PBEsol run on Cr3VB3C in Amm2, No. 38, (001) biaxial strain, ε = +1.6% finished: distance from vanadium to the furthest atom in its first coordination sphere = 2.253 Å, perpendicular strain ε_⊥ along the (001) normal = -0.922 %
r²SCAN run on Ta2VC3 in Immm, +1.2% biaxial strain in the (001) plane finished: distance from vanadium to the furthest atom in its first coordination sphere = 2.220 Å, perpendicular strain ε_⊥ along the (001) normal = -0.714 %